DFT results

crystal & symmetry & method & mixing enthalpy with respect to R-3m Sb2Te3 and R-3m Bi2Te3 [meV per atom] \\
\hline
Bi3SbTe6 & Pm & LDA & 1.633 \\